Calculated properties

formula & case & method & remark & E$_b$ (>0 bound) vs. interstitial F at 2.7 Å in a-Al$_2$SiO$_5$, E$_F$ = E$_{VBM}$(GaN) [eV] & E$_b$,F (positive if bound) w.r.t. interstitial F 2.7 Å into amorphous Al$_2$SiO$_5$ at E$_F$ = GaN mid-gap [eV] \\
\hline
V_O + F near the Al$_2$SiO$_5$/GaN(0001) interface & a-Al$_2$SiO$_5$/GaN(0001) Ga-face, interface 1, 0.8 Å into the a-Al$_2$SiO$_5$ & HSE06 & one site in one model; a lower structure may be missing; not checked against measurements & 1.96 & 1.96 \\